DFT results

[DFT (r2SCAN)] AgCm₃SnS₇ in P6₃: net moment = 7 μB per formula unit, magnetisation = 0.30 T